| compound | system | method | remark | result |
|---|---|---|---|---|
| gaseous NbOF2 | name: difluorooxoniobium | B2GP-PLYP-D3(BJ)//ωB97X-D3(BJ) | not checked against measurements | vertical ionization energy 9.04 eV; adiabatic ionization energy 8.74 eV; vertical electron affinity 1.40 eV; adiabatic electron affinity 1.54 eV; anion vertical detachment energy 1.58 eV |
| gaseous W(OH)3 | name: trihydroxotungsten | r²SCAN-D4//ωB97X-D3(BJ) | not checked against measurements; a ground state's spin is unsure | vertical ionization energy 7.55 eV; adiabatic ionization energy 6.38 eV; vertical electron affinity 0.61 eV; adiabatic electron affinity 0.79 eV |
| gaseous InEt3 | name: triethylindium | r²SCAN-D4//ωB97X-D3(BJ) | not checked against measurements | vertical ionization energy 7.88 eV; adiabatic ionization energy 7.11 eV; adiabatic electron affinity 0.46 eV; anion vertical detachment energy 1.10 eV |
| gaseous SnH2(NMe2) | name: (dimethylamido)dihydridotin | ωB97M-V//ωB97X-D3(BJ) | not checked against measurements; spin-contaminated | vertical ionization energy 7.36 eV |
| gaseous ReS2 | name: rhenium disulfide | PBE0-D3(BJ)//ωB97X-D3(BJ) | not checked against measurements | vertical ionization energy 8.82 eV; vertical electron affinity 2.43 eV; adiabatic electron affinity 2.46 eV; anion vertical detachment energy 2.57 eV |
| gaseous PFBr | name: bromofluorophosphorus | r²SCAN-D4//ωB97X-D3(BJ) | not checked against measurements | vertical ionization energy 8.84 eV; adiabatic ionization energy 8.70 eV; vertical electron affinity 0.91 eV; adiabatic electron affinity 1.15 eV; anion vertical detachment energy 1.32 eV |
| gaseous TaHCl4 | name: tetrachlorohydridotantalum | r²SCAN-D4//ωB97X-D3(BJ) | not checked against measurements | vertical ionization energy 10.33 eV; adiabatic ionization energy 9.35 eV; vertical electron affinity 1.63 eV; adiabatic electron affinity 1.97 eV; anion vertical detachment energy 2.41 eV |
| gaseous GeEt | name: ethylgermanium | r²SCAN-D4//ωB97X-D3(BJ) | not checked against measurements | vertical ionization energy 7.10 eV; adiabatic ionization energy 6.90 eV; vertical electron affinity 0.98 eV; adiabatic electron affinity 1.03 eV; anion vertical detachment energy 1.07 eV |
| gaseous WO3 | name: tungsten trioxide | CCSD(T)//ωB97X-D3(BJ) | not checked against measurements | vertical ionization energy 11.40 eV; adiabatic ionization energy 11.07 eV; vertical electron affinity 3.19 eV; adiabatic electron affinity 3.44 eV; anion vertical detachment energy 3.79 eV |
| gaseous InClI2 | name: chlorodiiodoindium | PBE0-D3(BJ)//ωB97X-D3(BJ) | not checked against measurements | vertical ionization energy 9.57 eV; adiabatic ionization energy 9.37 eV; adiabatic electron affinity 2.45 eV |
| gaseous GeH2(GeH3) | name: (germyl)dihydridogermanium | ωB97M-V//ωB97X-D3(BJ) | not checked against measurements | vertical ionization energy 8.10 eV; adiabatic ionization energy 7.36 eV; vertical electron affinity 1.26 eV; adiabatic electron affinity 2.10 eV; anion vertical detachment energy 2.74 eV |
| gaseous Ir(OAc) | name: (acetato)iridium | B2GP-PLYP-D3(BJ)//ωB97X-D3(BJ) | not checked against measurements; a ground state's spin is unsure; spin-contaminated; not a one-electron transition, so may not be a spectrum's first strong band | vertical ionization energy 8.15 eV |
| gaseous HfF2Cl2 | name: dichlorodifluorohafnium | B2GP-PLYP-D3(BJ)//ωB97X-D3(BJ) | not checked against measurements | vertical ionization energy 12.20 eV; adiabatic ionization energy 11.58 eV; adiabatic electron affinity 0.79 eV; anion vertical detachment energy 2.30 eV |
| gaseous ZrMe2 | name: dimethylzirconium | CCSD(T)//ωB97X-D3(BJ) | not checked against measurements; a ground state's spin is unsure | vertical ionization energy 6.34 eV; adiabatic ionization energy 6.17 eV; vertical electron affinity 0.78 eV; adiabatic electron affinity 0.89 eV |
| gaseous MoCp2(NH2) | name: amidobis(cyclopentadienyl)molybdenum | PBE0-D3(BJ)//ωB97X-D3(BJ) | not checked against measurements | vertical ionization energy 5.27 eV; adiabatic ionization energy 5.17 eV; adiabatic electron affinity 0.54 eV; anion vertical detachment energy 0.83 eV |
| gaseous RuF3Cl | name: chlorotrifluororuthenium | B2GP-PLYP-D3(BJ)//ωB97X-D3(BJ) | not checked against measurements; a ground state's spin is unsure | vertical ionization energy 12.08 eV; adiabatic ionization energy 10.65 eV; vertical electron affinity 4.01 eV; adiabatic electron affinity 4.48 eV |
| gaseous Nb(NEt2) | name: (diethylamido)niobium | CCSD(T)//ωB97X-D3(BJ) | not checked against measurements | vertical ionization energy 6.08 eV; adiabatic ionization energy (the cation is rearranged) 5.67 eV; vertical electron affinity 0.60 eV; adiabatic electron affinity 0.71 eV; anion vertical detachment energy 0.72 eV |
| gaseous Al(iPr) | name: isopropylaluminium | r²SCAN-D4//ωB97X-D3(BJ) | this method's mean absolute error is over its lab check's limit | vertical ionization energy 7.16 eV |
| gaseous Sr(O2CH) | name: (formato)strontium | ωB97M-V//ωB97X-D3(BJ) | not checked against measurements | vertical ionization energy 5.15 eV; adiabatic ionization energy 5.05 eV; vertical electron affinity 0.76 eV; adiabatic electron affinity 0.82 eV; anion vertical detachment energy 0.87 eV |
| gaseous Sb(NMe2)3 | name: tris(dimethylamido)antimony | B2GP-PLYP-D3(BJ)//ωB97X-D3(BJ) | not checked against measurements | vertical ionization energy 7.40 eV; adiabatic ionization energy 7.08 eV |
| gaseous RuF2(NH2) | name: amidodifluororuthenium | B2GP-PLYP-D3(BJ)//ωB97X-D3(BJ) | not checked against measurements; a ground state's spin is unsure; spin-contaminated | vertical ionization energy 9.34 eV; adiabatic ionization energy 9.09 eV |
| gaseous HfEtCl2 | name: dichloro(ethyl)hafnium | B2GP-PLYP-D3(BJ)//ωB97X-D3(BJ) | not checked against measurements | vertical ionization energy 7.53 eV; adiabatic ionization energy (the cation is rearranged) 6.68 eV; vertical electron affinity 1.03 eV; adiabatic electron affinity 1.07 eV; anion vertical detachment energy 1.15 eV |
| gaseous B(SiH3) | name: (silyl)boron | r²SCAN-D4//ωB97X-D3(BJ) | not checked against measurements; a structure keeps a stray imaginary mode | vertical ionization energy 8.31 eV; adiabatic ionization energy 8.14 eV; vertical electron affinity 0.98 eV; adiabatic electron affinity 1.16 eV |
| gaseous AlH2(OEt) | name: ethoxodihydridoaluminium | ωB97M-V//ωB97X-D3(BJ) | not checked against measurements | vertical ionization energy 10.42 eV; adiabatic ionization energy 9.57 eV; adiabatic electron affinity 0.02 eV; anion vertical detachment energy 0.79 eV |
| gaseous ZrF4 | name: zirconium tetrafluoride | B2GP-PLYP-D3(BJ)//ωB97X-D3(BJ) | - | vertical ionization energy 15.05 eV |
| gaseous SiClBr2 | name: dibromochlorosilyl radical | B2GP-PLYP-D3(BJ)//ωB97X-D3(BJ) | not checked against measurements | vertical ionization energy 8.79 eV; vertical electron affinity 2.01 eV; adiabatic electron affinity 2.99 eV; anion vertical detachment energy 3.73 eV |
| gaseous Ir(allyl)2 | name: bis(allyl)iridium | PBE0-D3(BJ)//ωB97X-D3(BJ) | not checked against measurements | vertical ionization energy 7.37 eV; adiabatic ionization energy 6.69 eV; vertical electron affinity 1.03 eV; adiabatic electron affinity 1.29 eV; anion vertical detachment energy 1.41 eV |
| gaseous AlCl3(NCMe) | name: (acetonitrile)trichloroaluminium | B2GP-PLYP-D3(BJ)//ωB97X-D3(BJ) | not checked against measurements | vertical ionization energy 10.47 eV; adiabatic ionization energy 9.88 eV; vertical electron affinity 0.13 eV; adiabatic electron affinity 1.18 eV; anion vertical detachment energy 2.79 eV |
| gaseous AlF3(NHMe2) | name: (dimethylamine)trifluoroaluminium | ωB97M-V//ωB97X-D3(BJ) | not checked against measurements | vertical ionization energy 12.23 eV; adiabatic ionization energy (the cation is in loosely held pieces) 9.70 eV |
| gaseous AsHPh | name: hydrido(phenyl)arsenic | PBE0-D3(BJ)//ωB97X-D3(BJ) | not checked against measurements | vertical ionization energy 7.68 eV; adiabatic ionization energy 7.61 eV; vertical electron affinity 1.32 eV; adiabatic electron affinity 1.38 eV; anion vertical detachment energy 1.37 eV |
| gaseous Si(OMe)2(OiPr) | name: isopropoxodimethoxosilicon | ωB97M-V//ωB97X-D3(BJ) | not checked against measurements | vertical ionization energy 7.40 eV; adiabatic ionization energy 5.78 eV; vertical electron affinity 0.60 eV; adiabatic electron affinity 1.57 eV; anion vertical detachment energy 2.40 eV |
| gaseous ScCl3(NH3) | name: amminetrichloroscandium | CCSD(T)//ωB97X-D3(BJ) | not checked against measurements | vertical ionization energy 11.12 eV; adiabatic ionization energy 10.33 eV; vertical electron affinity 0.33 eV; adiabatic electron affinity 0.49 eV; anion vertical detachment energy 1.33 eV |